Computed values

Crystal; Space group; Method; Remark; Energy per atom referenced to the P1̄-ordered phase with 80% unlike pairs [meV/atom]
FeCo2NiPd; P1; DFT-r2SCAN; doubtful: it includes the strain energy of another functional's geometry; 9.291